Computed values

r²SCAN+rVV10 gives a free-standing (001) slab of tetragonal (P42/nmc) HfO2 with 2 cation layers (indexed with a = 3.6 Å, b = 3.6 Å, c = 5.2 Å, 2 × (O → 2 F) per 25 Å² surface cell on each side) (remark: not checked against measurements; the film left that phase as it relaxed, and what it became depends on the search) a cation Bader charge averaged over cation layer 1 on both sides (layer 1 = outermost) of 2.77 e.
r²SCAN+rVV10 predicts that a free-standing (-101) film of 8 cation layers cut from monoclinic (P21/c) ZrO2 (with 1 × (3 O replaced by 2 N) on each face per 35 Å² cell) (remark: not checked against measurements) has a cation Bader charge averaged over cation layer 1 on both sides (layer 1 = outermost) of 2.51 e, a cation Bader charge averaged over cation layer 2 on both sides (layer 1 = outermost) of 2.56 e, a cation Bader charge averaged over cation layer 3 on both sides (layer 1 = outermost) of 2.64 e and a cation Bader charge averaged over cation layer 4 on both sides (layer 1 = outermost) of 2.68 e.
r²SCAN+rVV10 gives a free-standing (101) film of 8 cation layers cut from polar orthorhombic (Pca21) Hf0.5Zr0.5O2 (polar axis c, Hf and Zr in alternate planes, with 3 H2O taken up on each face and 1 × (H⁺ taken off on the positive face and H⁺ added on the negative face) per 37 Å² cell) (remark: not checked against measurements) an average cation Bader charge in cation layer 1 (counted from the positive polar surface) of 2.66 e, an average cation Bader charge in cation layer 2 (counted from the positive polar surface) of 2.67 e, an average cation Bader charge in cation layer 3 (counted from the positive polar surface) of 2.67 e, an average cation Bader charge in cation layer 4 (counted from the positive polar surface) of 2.67 e, an average cation Bader charge in cation layer 5 (counted from the positive polar surface) of 2.67 e and an average cation Bader charge in cation layer 6 (counted from the positive polar surface) of 2.67 e.